Simulation summary

Task: estimate the r2SCAN+SOC + Boltzmann transport with a constant mean free path result for Pt2Al3 intermetallic in P-3m1 (after r2SCAN structural relaxation) (remark: the same calculation in r2SCAN missed its lab check).
Answer: apparent carrier density from the size of the mean Hall coefficient at 295 K 1.41 ×10²² cm⁻³ and Hall mobility at 295 K per nm of mean free path 2.49 cm²/(V s)

Task: estimate the HSE06 + Boltzmann transport with a constant mean free path result for ScAlGe (scandium aluminum germanide) in Cmcm (relaxed using the r2SCAN functional, a the shortest axis and b the longest) (remark: the same calculation in r2SCAN missed its lab check).
Answer: apparent carrier density from the size of the mean Hall coefficient at 295 K 1.76 ×10²² cm⁻³ and Hall mobility at 295 K per nm of mean free path 1.81 cm²/(V s)

Task: estimate the r2SCAN+SOC + Boltzmann transport with a constant mean free path result for Au2InGa2 intermetallic in P6_3/mmc (after r2SCAN structural relaxation) (remark: the same calculation in r2SCAN missed its lab check).
Answer: apparent carrier density from the size of the mean Hall coefficient at 295 K 15.0 ×10²² cm⁻³ and Hall mobility at 295 K per nm of mean free path 0.324 cm²/(V s)

Task: estimate the PBEsol + Boltzmann transport with a constant mean free path result for Ti3Rh5 intermetallic in Pbam (r²SCAN meta-GGA geometry, axes labelled b, a, c from longest to shortest) (remark: the same calculation in r2SCAN missed its lab check).
Answer: apparent carrier density from the size of the mean Hall coefficient at 295 K 1.99 ×10²² cm⁻³ and Hall mobility at 295 K per nm of mean free path 1.72 cm²/(V s)

Q: What does r2SCAN+SOC + Boltzmann transport with a constant mean free path give for Ni5Ge3 (nickel germanide) in C2/c (r²SCAN geometry, cell setting with c < b < a) (remark: the same calculation in r2SCAN missed its lab check)?
A: The apparent carrier density from the size of the mean Hall coefficient at 295 K is 10.8 ×10²² cm⁻³ and the Hall mobility at 295 K per nm of mean free path is 0.411 cm²/(V s).

Q: What does PBEsol + Boltzmann transport with a constant mean free path give for LaIrIn5 intermetallic in P4/mmm (after r2SCAN structural relaxation) (remark: the same calculation in r2SCAN missed its lab check)?
A: The apparent carrier density from the size of the mean Hall coefficient at 295 K is 7.82 ×10²² cm⁻³ and the Hall mobility at 295 K per nm of mean free path is 0.454 cm²/(V s).

Task: estimate the HSE06 + Boltzmann transport with a constant mean free path result for bcc sodium (after r2SCAN structural relaxation) (remark: the same calculation in r2SCAN missed its lab check).
Answer: apparent carrier density from the size of the mean Hall coefficient at 295 K 2.66 ×10²² cm⁻³ and Hall mobility at 295 K per nm of mean free path 1.65 cm²/(V s)

Task: estimate the r2SCAN+SOC + Boltzmann transport with a constant mean free path result for Ba2Pd intermetallic in Pnma (r2SCAN-relaxed structure, b < a < c) (remark: the same calculation in r2SCAN missed its lab check; so anisotropic that a polycrystal's value can lie far from the mean).
Answer: apparent carrier density from the size of the mean Hall coefficient at 295 K 1.06 ×10²² cm⁻³ and Hall mobility at 295 K per nm of mean free path 1.72 cm²/(V s)

Q: What does LAK + Boltzmann transport with a constant mean free path give for LaPd2As2 in I4/mmm (r2SCAN structure) (remark: the same calculation in r2SCAN missed its lab check)?
A: The apparent carrier density from the size of the mean Hall coefficient at 295 K is 1.82 ×10²² cm⁻³ and the Hall mobility at 295 K per nm of mean free path is 1.79 cm²/(V s).

Q: What does r2SCAN + Boltzmann transport with a constant mean free path give for Zr2PdSb3 (zirconium palladium antimonide) in P-4m2 (after r2SCAN structural relaxation) (remark: this method missed its lab check; the bands' parts of the mean Hall coefficient nearly cancel, so unequal scattering could change even its sign; so anisotropic that a polycrystal's value can lie far from the mean)?
A: The apparent carrier density from the size of the mean Hall coefficient at 295 K is 2.11 ×10²² cm⁻³ and the Hall mobility at 295 K per nm of mean free path is 1.49 cm²/(V s).

Q: What does HSE06 + Boltzmann transport with a constant mean free path give for BaPd2As2 (barium palladium arsenide) in I4/mmm (after r2SCAN structural relaxation) (remark: the same calculation in r2SCAN missed its lab check; so anisotropic that a polycrystal's value can lie far from the mean)?
A: The apparent carrier density from the size of the mean Hall coefficient at 295 K is 6.17 ×10²² cm⁻³ and the Hall mobility at 295 K per nm of mean free path is 0.553 cm²/(V s).

Task: estimate the r2SCAN + Boltzmann transport with a constant mean free path result for LuB4 (lutetium tetraboride) in P4/mbm (after r2SCAN structural relaxation) (remark: this method missed its lab check; the bands' parts of the mean Hall coefficient nearly cancel, so unequal scattering could change even its sign; so anisotropic that a polycrystal's value can lie far from the mean).
Answer: apparent carrier density from the size of the mean Hall coefficient at 295 K 1.29 ×10²² cm⁻³ and Hall mobility at 295 K per nm of mean free path 1.68 cm²/(V s)

Task: estimate the HSE06 + Boltzmann transport with a constant mean free path result for Mg4Ir7As6 in Im-3m (r2SCAN structure) (remark: the same calculation in r2SCAN missed its lab check).
Answer: apparent carrier density from the size of the mean Hall coefficient at 295 K 0.973 ×10²² cm⁻³ and Hall mobility at 295 K per nm of mean free path 2.21 cm²/(V s)

Task: estimate the HSE06 + Boltzmann transport with a constant mean free path result for LuRu intermetallic in Pm-3m (after r2SCAN structural relaxation) (remark: the same calculation in r2SCAN missed its lab check).
Answer: apparent carrier density from the size of the mean Hall coefficient at 295 K 8.23 ×10²² cm⁻³ and Hall mobility at 295 K per nm of mean free path 0.987 cm²/(V s)

Task: estimate the LAK + Boltzmann transport with a constant mean free path result for Os2Al3 intermetallic in I4/mmm (after r2SCAN structural relaxation) (remark: the same calculation in r2SCAN missed its lab check; so anisotropic that a polycrystal's value can lie far from the mean).
Answer: apparent carrier density from the size of the mean Hall coefficient at 295 K 2.03 ×10²² cm⁻³ and Hall mobility at 295 K per nm of mean free path 1.92 cm²/(V s)

Q: What does LAK + Boltzmann transport with a constant mean free path give for HfNi4P2 in P42/mnm (r2SCAN structure) (remark: the same calculation in r2SCAN missed its lab check)?
A: The apparent carrier density from the size of the mean Hall coefficient at 295 K is 7.66 ×10²² cm⁻³ and the Hall mobility at 295 K per nm of mean free path is 0.685 cm²/(V s).

Q: What does HSE06 + Boltzmann transport with a constant mean free path give for ordered Mg0.5Cd0.5Ag in Fm-3m (after r2SCAN structural relaxation) (remark: the same calculation in r2SCAN missed its lab check)?
A: The apparent carrier density from the size of the mean Hall coefficient at 295 K is 10.4 ×10²² cm⁻³ and the Hall mobility at 295 K per nm of mean free path is 0.644 cm²/(V s).

Task: estimate the PBEsol + Boltzmann transport with a constant mean free path result for SrCu2Ge2 (strontium copper germanide) in I4/mmm (after r2SCAN structural relaxation) (remark: the same calculation in r2SCAN missed its lab check).
Answer: apparent carrier density from the size of the mean Hall coefficient at 295 K 8.62 ×10²² cm⁻³ and Hall mobility at 295 K per nm of mean free path 0.559 cm²/(V s)

Task: estimate the LAK + Boltzmann transport with a constant mean free path result for LiPdAl2 intermetallic in Fm-3m (after r2SCAN structural relaxation) (remark: the same calculation in r2SCAN missed its lab check).
Answer: apparent carrier density from the size of the mean Hall coefficient at 295 K 2.67 ×10²² cm⁻³ and Hall mobility at 295 K per nm of mean free path 2.16 cm²/(V s)

Task: estimate the r2SCAN + Boltzmann transport with a constant mean free path result for rock-salt ZrN in Fm-3m (r2SCAN structure) (remark: this method missed its lab check).
Answer: apparent carrier density from the size of the mean Hall coefficient at 295 K 5.02 ×10²² cm⁻³ and Hall mobility at 295 K per nm of mean free path 1.86 cm²/(V s)

Q: What does PBEsol + Boltzmann transport with a constant mean free path give for IrIn3 intermetallic in Pnma (r²SCAN meta-GGA geometry, axes labelled b, a, c from longest to shortest) (remark: the same calculation in r2SCAN missed its lab check)?
A: The apparent carrier density from the size of the mean Hall coefficient at 295 K is 3.17 ×10²² cm⁻³ and the Hall mobility at 295 K per nm of mean free path is 0.948 cm²/(V s).

Q: What does LAK + Boltzmann transport with a constant mean free path give for Y2BiO2 (yttrium bismuth oxide) in I4/mmm (after r2SCAN structural relaxation) (remark: the same calculation in r2SCAN missed its lab check; may not be converged; so anisotropic that a polycrystal's value can lie far from the mean; numerically unsure, as it hardly conducts in one direction)?
A: The apparent carrier density from the size of the mean Hall coefficient at 295 K is 2.20 ×10²² cm⁻³.

Q: What does PBEsol + Boltzmann transport with a constant mean free path give for Y5Ru2 intermetallic in C2/c (r2SCAN-relaxed structure, b < c < a) (remark: the same calculation in r2SCAN missed its lab check)?
A: The apparent carrier density from the size of the mean Hall coefficient at 295 K is 0.981 ×10²² cm⁻³ and the Hall mobility at 295 K per nm of mean free path is 2.00 cm²/(V s).

Task: estimate the PBEsol + Boltzmann transport with a constant mean free path result for RbHg2 intermetallic in Imma (structure optimized with r2SCAN, axes chosen so that c > b > a) (remark: the same calculation in r2SCAN missed its lab check).
Answer: apparent carrier density from the size of the mean Hall coefficient at 295 K 2.51 ×10²² cm⁻³ and Hall mobility at 295 K per nm of mean free path 1.16 cm²/(V s)